Computed values

dissociative electron attachment to gas-phase Ru(C₆H₆)₂ producing Ru(C₆H₆)⁻ and C₆H₆ by B2GP-PLYP-D3(BJ)//ωB97X-D3(BJ) (remark: not checked against measurements) -> thermodynamic threshold (T = 0 K) 1.92 eV
aqueous ligand substitution [VF₄(H₂O)₂]⁻ + F⁻ → [VF₅(H₂O)]²⁻ + H₂O by LC-ωPBE-D3(BJ)/SMD//B3LYP-D4 with no outer waters (remark: the same calculation in ωB97M-V/SMD missed its lab check; the method's mean absolute error on like measurements is 8.8 log units) -> log10 K_assoc at T = 25 °C 8.7
Si(001)-2x1:Cl, reaction P(SiH3)3(g) + Cl* → P(SiH3)2* + SiH3Cl(g) (exchange with a surface group; the two bonds swap partners) at a surface Ge atom next to Ge, 2.36 nm² cell by transition-state theory on r2SCAN+rVV10 (remark: not checked against measurements) -> log₁₀ of the rate of crossing the barrier from the gas, per free site, in s⁻¹, at p = 1 Torr and T = 400 °C -7.3, log₁₀ of the rate of crossing the barrier from the gas, per free site, in s⁻¹, at p = 1 Torr and T = 600 °C -5.9, log₁₀ of the rate of crossing the barrier from the gas, per free site, in s⁻¹, at p = 1 Torr and T = 800 °C -5.0, log₁₀ of the rate of crossing the barrier from the gas, per free site, in s⁻¹, at p = 1 Torr and T = 1000 °C -4.3, log₁₀ of the first-order rate constant for reaction from the adsorbed state, in s⁻¹, at 400 °C 2.0, log₁₀ of the first-order rate constant for reaction from the adsorbed state, in s⁻¹, at 600 °C 3.7
Ru (P63/mmc), under a constant hydrostatic tension of 2 GPa, in tension along [0001], other stresses relaxed, stress and strain counted from the hydrostatic state by r²SCAN (remark: past the first instability in r2SCAN) -> [21̄1̄0] lateral strain at a longitudinal tensile strain of 7.5% -1.3 %, [21̄1̄0] lateral strain at a longitudinal tensile strain of 10% -1.7 %, [21̄1̄0] lateral strain at a longitudinal tensile strain of 12.5% -2.0 %, [21̄1̄0] lateral strain at a longitudinal tensile strain of 15% -2.4 %, [21̄1̄0] lateral strain at a longitudinal tensile strain of 17.5% -2.8 %, [21̄1̄0] lateral strain at a longitudinal tensile strain of 20% -3.2 %
OH-terminated α-cristobalite SiO₂(101) bearing 4.9 single Si–OH groups per square nanometer, surface O atom (bonded to Si, and to Ta of the adsorbate; 0.3 Å below the adsorbate-free surface's top heavy atom) beside the adsorbed product of the step O-TaCl4* + H2O → O-TaCl3(OH)* + HCl (earlier: TaCl5 binds at O-H and loses Cl as HCl), coverage 0.61 per nm² by r2SCAN ΔSCF on r2SCAN+rVV10 geometries (remark: its lab check passed, but had no case like this; the product may have lower forms) -> O 1s binding energy (referenced to the vacuum level of the adsorbate-free surface, calibrated to one measured line) 537.71 eV, ΔEB(O 1s) relative to the substrate line -0.26 eV, O 1s CLS in the initial-state approximation, relative to the substrate peak 0.68 eV, core-hole screening contribution to the O 1s BE shift relative to the substrate signal -0.94 eV
MoSi2 (I4/mmm), free-standing 0.68 nm thick (110) film, 3 atomic layers, with 5.6 H atoms/nm² adsorbed in an ordered layer on the top face by RPBE on rescaled r2SCAN geometries -> Fermi-level DOS normalized per conductor atom 0.408 states/(eV atom)
rutile TiO2 with 1 Al for Ti and 1 F for O in 8 formula units, lowest arrangement found, (101) film clamped to the lattice of MoO2, space group P1 by DFT-LDA (remark: not checked against measurements; for one orientation of the dopants) -> strain energy referenced to the fully relaxed, stress-free cell 118.0 meV per formula unit, mean biaxial stress (negative if compressive) 12.2 GPa, in-plane strain imposed via the basal lattice parameter (positive = tensile) 6.11 %, in-plane strain εc imposed through lattice constant c (tensile > 0) -5.37 %
pristine Cu(111), C atom (in C5O5W; bonded to O and W; one of 3 alike) of reacted W(CO)6 (split into C5O5W (on Cu) and CO (on Cu)), coverage 1.14 per nm² by PBEsol ΔSCF on r2SCAN+rVV10 geometries (remark: its lab check passed, but had no case like this; other products may be lower) -> Fermi-referenced C 1s XPS binding energy calibrated to a single measured peak 286.05 eV
non-crystalline InGaZnO₄, Zn atom (with a share of the trapped electrons; neighbours O at 1.94, 2.14 and 2.19 Å; nearest metal In at 2.58 Å; 3.68 Å from the defect) at interstitial H (charge -1; as a hydroxyl; nearest metals Ga at 2.5 Å, Ga at 2.5 Å, Zn at 2.6 Å, Zn at 3.0 Å and In at 3.3 Å) by LAK on r2SCAN geometries (remark: such values missed their lab check; a learned potential made the glass; it may ionize in a larger cell; metals trap two of the electrons, and in HSE06 such forms are almost never as stable as charge +1; includes a lasting rearrangement of the glass) -> ⁶⁷Zn quadrupole coupling constant (C_Q) -22.5 MHz, quadrupolar asymmetry parameter ηQ 0.82
Al + Te system (two neutral atoms in free space), lowest electronic state found, the interaction energy over the bare nuclei's repulsion by scalar-relativistic r2SCAN (remark: not checked against measurements) -> screening function at r = 1.8 Å 0.000304, screening function at r = 2 Å -0.000366, screening function at r = 2.2 Å -0.000698
amorphous In-Ga-Zn oxide (In:Ga:Zn = 4:1:1), O atom (neighbours In at 2.09 Å (which has 4 O), Zn at 2.22 Å (5 O), In at 2.22 Å (5 O), In at 2.28 Å (6 O)), defect-free, quenched sample 4, 1 eV broadening, energy scale calibrated to ZnO's measured peak by LAK with a full core hole on r2SCAN geometries (remark: such values missed their lab check; a learned potential made the glass) -> oxygen K-edge XAS onset (0.25 Mb cross-section threshold) 531.65 eV, O K-edge absorption centroid position in the 528–548 eV window 537.72 eV, oxygen K-edge absorption peak energy (1st of 2 peaks) 533.8 eV, absorption peak position E_peak at the O K edge (peak 2 of 2) 545.7 eV
oxidation of the Si–H bond in Si(OH)₂F-H by HO₂⁻ in water, 3 further explicit waters, etchant at 1 mol/L, multistep oxidation by LC-ωPBE-D3(BJ)/SMD//B3LYP-D4 (remark: this method missed its lab check; the change with temperature is unreliable) -> log10 of the Eyring rate constant per bond (s⁻¹) at 80 °C and 1 M etchant -0.4
InAs (F-43m) with 6.25% of the In atoms replaced by Si (1.1×10²¹ cm⁻³), periodic array of neutral dopants, at the undoped r2SCAN+rVV10 lattice, no spin-orbit coupling by LAK on r2SCAN geometries (remark: not checked against measurements; the sampled k-points may miss some valleys) -> Fermi energy EF above the conduction-band minimum (CBM) 1.280 eV
amorphous indium gallium oxide with an atomic In:Ga ratio of 3:1, O atom (neighbours Ga at 1.88 Å (which has 4 O), Ga at 1.94 Å (5 O), In at 2.12 Å (5 O); 2.93 Å from the defect) at an O vacancy (charge 0; the missing O was bonded to 3 In and 1 Ga; nearest metals Ga at 1.6 Å, In at 1.9 Å, In at 2.4 Å, In at 2.5 Å and In at 3.7 Å) by r²SCAN (remark: such values missed their lab check; a learned potential made the glass) -> ¹⁷O quadrupole coupling C_Q (eQV_zz/h) 6.53 MHz, quadrupolar asymmetry parameter ηQ 0.37
Pca2_1 Hf₀.₅Zr₀.₅O₂ (011) slab in vacuum (8 cation layers), polar axis c, Hf and Zr in alternate planes, with 1 × (O²⁻ added on the positive face and O²⁻ taken off on the negative face) per 37 Å² cell by r2SCAN+rVV10 (remark: not checked against measurements; it may have no barrier to the lower form; only metastable) -> vertical distance from cation layer 7 to cation layer 8, counted from the surface with positive bound charge 1.692 Å
the reaction AlI3* + NiCl2* → AlClI3* + NiCl* on Al/Ni-terminated NiAl(110) by rev-vdW-DF2 (remark: this method puts whole depositions too far uphill; an adsorbate has partly split) -> ΔE_rxn (species adsorbed separately) -0.33 eV
Mo(110)/HfN(001)/Mo(110) stack (bcc Mo, 4 atomic planes of rocksalt HfN), listed from the bottom up, matched at 7:5:7 surface cells, strained by up to 1.7%, each crystal's close-packed rows turned from the last one's by 9° then 9° by r²SCAN (remark: this method missed its lab check; an idealized interface) -> adhesion energy between the HfN and the upper Mo 2.67 J/m2
LaF₃(0001), ligand transfer F* + SiCl4 → Cl* + SiFCl3, which hands Cl to a top La atom (originally bonded to 9 F; already with 1 Cl in place of as many F), 1.33 nm² cell by ωB97M-V//r2SCAN+rVV10 (remark: not checked against measurements; other bonds change too) -> reaction energy ΔE = E(separated products) − E(separated reactants) -0.64 eV, ΔE from separated reactants to adsorbed products, prior to desorption -1.32 eV, E_des of the gaseous product 0.68 eV
Zn + La system (two neutral atoms in free space), lowest electronic state found, relative to the separate atoms by scalar-relativistic MP2 (remark: not checked against measurements) -> E_int at R = 0.9 Å 277.3 eV, E_int at R = 1 Å 172.2 eV, E_int at R = 1.1 Å 111.0 eV, E_int at R = 1.2 Å 73.45 eV, E_int at R = 1.3 Å 49.35 eV, E_int at R = 1.4 Å 33.41 eV
layered hexagonal Al₀.₈₃Sc₀.₁₇N alloyed with Lu (2.08% of the cation sublattice), flat layers imposed, stress-free, one quasi-random Al39Sc8LuN48 cell by r2SCAN+rVV10 (remark: not checked against measurements) -> E − Ewz 142.2 meV per formula unit
monoclinic HfO2 (P21/c), interstitial N next to interstitial N, charge +1, spin 1/2, about C1 symmetry, nucleus: N with 1 N at 1.31 Å, 1 O at 1.38 Å and 3 Hf at 2.12 to 2.87 Å, part of the defect and with the most spin by HSE (remark: this charge is never the stable one) -> smallest-magnitude principal value of the ¹⁴N hyperfine tensor 41.2 MHz, intermediate-magnitude principal value of the ¹⁴N hyperfine tensor 42.7 MHz, ¹⁴N HFC tensor principal value of greatest magnitude 111 MHz, core polarisation term of the ¹⁴N isotropic HFCC -21.0 MHz
Ni 4-mer on Si(111) with a complete CH₃ termination of one CH₃ on every top Si atom, unreacted with the surface by HSE06+D3(BJ)//r2SCAN+rVV10 (remark: the same calculation in r2SCAN+rVV10 missed its lab check; may include a change of the surface itself; an atom lies within the surface; the flat form isn't level) -> energy of the heaped or upright form less the flat-lying form 0.34 eV
a-Al₂O₃ (7.2 OH/nm²), reaction MoOF4 → MoOF3* + F* (with one of the surface's OH pulled off it and onto the Mo), 1.11 nm² cell by r2SCAN+rVV10 (remark: this method missed its lab check on barriers; one patch of a glass that a learned potential made; the slab has a lower form) -> energy of the transition state with respect to the separated reactants -0.69 eV
vanadium mononitride (P6̄m2), Al diffusion via vacancies, on V's site, paired with a vacancy of V by PBEsol on r2SCAN geometries (remark: not checked against measurements; a structure wasn't relaxed in its final electronic state) -> solute–vacancy binding enthalpy at 0 K (positive when the pair is bound) 0.52 eV
gas-phase DEA reaction IrO₂I + e⁻ → IrO₂⁻ + I by ωB97M-V//ωB97X-D3(BJ) (remark: not checked against measurements) -> thermodynamic threshold (T = 0 K) -1.16 eV
short-circuited Pt(111)/wurtzite Al₀.₆₇Sc₀.₃₃N(0001)/Pt(111) capacitor, 8 cation planes thick, ordered alloy with zigzag chains of the rarer cation, fcc Pt strained to fit the film, abrupt single-domain model by LDA on r2SCAN+rVV10 geometries (remark: the same calculation in HSE06 missed its lab check) -> electron SBH at the interface on the tail side of the polarization vector 1.52 eV, electron SBH at the interface on the head side of the polarization vector 1.83 eV, Φp (P pointing away from the interface) 1.29 eV, p-type SBH (polarization into the interface) 0.98 eV
Nb(CH₃)₃Cl₂ + SiH₄ → Nb(SiH₃)(CH₃)₂Cl₂ + CH₄ (silylation, gas phase) by transition-state theory with Eckart tunneling on PBE0-D3(BJ)//ωB97X-D3(BJ) (remark: not checked against measurements) -> log₁₀ of the second-order rate constant (cm³ molecule⁻¹ s⁻¹) in the infinite-pressure limit at 100 °C -26.9, log₁₀ of the second-order rate constant (cm³ molecule⁻¹ s⁻¹) in the infinite-pressure limit at 200 °C -24.1, log₁₀ of the second-order rate constant (cm³ molecule⁻¹ s⁻¹) in the infinite-pressure limit at 300 °C -22.2, log₁₀ of the second-order rate constant (cm³ molecule⁻¹ s⁻¹) in the infinite-pressure limit at 400 °C -20.9
the gas-phase silylation MoOCl4 + SiH2Cl2 → MoO(SiHCl2)Cl3 + HCl by ωB97X-D3(BJ) -> first reactant's reacting Mo–Cl bond length 2.27 Å, BO_Mayer(Mo–Cl) of the reacting bond in reactant 1 1.09, Hirshfeld charge of Mo in the first reactant 0.82 e, r(H-Si) for the reacting bond of reactant 2 1.47 Å, Mayer bond order (MBO) of the reactive H–Si bond in the second reactant 0.94
reaction Mo(PhMe)2(g) + 3 H2(g) → Mo(s) + PhMe(g) + 7/2 C2H4(g) by optB88-vdW//rev-vdW-DF2 (remark: this method missed its lab check, putting depositions too far uphill) -> electronic reaction energy ΔEr -0.15 eV, Gibbs free energy of reaction at 200 °C and 1 bar partial pressure of each gas -0.93 eV, Gibbs free energy of reaction at 300 °C and 1 bar partial pressure of each gas -1.16 eV, Gibbs free energy of reaction at 400 °C and 1 bar partial pressure of each gas -1.39 eV
initially bare TiN(100), after adsorbing 8.4 F per nm², removal of one surface atom as TiF(g), 0.71 nm² cell by r2SCAN+rVV10 (remark: not checked against measurements; an upper bound) -> lowest removal energy found among the sites, with any ligands supplied by the surface 7.48 eV
iridium (Fm3̄m), unsupported Ø 0.65 nm nanowire with [100] axial orientation, made, 9 atoms per repeat by r²SCAN (remark: not checked against measurements; magnetic here, unlike the bulk, perhaps spuriously) -> formation energy per atom relative to the parent bulk crystal at 0 K 1.939 eV atom⁻¹, surface excess energy based on nominal area at 0 K 3.54 J/m2
an As vacancy near the interface of Al2O3 on cation-terminated In0.5Ga0.5As(001), 4.8 Å into the In0.5Ga0.5As from interface 2, the lower cation-terminated (001) face of In0.5Ga0.5As against Al2O3, at a site bonded to 2 Ga + 2 In by HSE (remark: one site in one model) -> net magnetic moment (spin only) in charge state +2 1 μB, minimum indium–indium separation across the vacancy in the +2 charge state 4.35 Å, largest Hirshfeld atomic magnetic moment, on In, in charge state +2 0.38 μB